Simulation summary

At the DD-PBE0 on HSE06 geometries level, B replacing Ga next to As replacing N (B_Ga–As_N) in alpha-gallium(III) nitride (charge +1, spin 1/2, about Cs symmetry, nucleus: Ga with 3 N at 1.92 to 1.93 Å and 1 As at 2.31 Å, 2.31 Å from the atom with the most spin) shows a ⁶⁹Ga quadrupolar coupling constant CQ of 17.7 MHz and a Voronoi spin population of the atom of 0.013 electrons.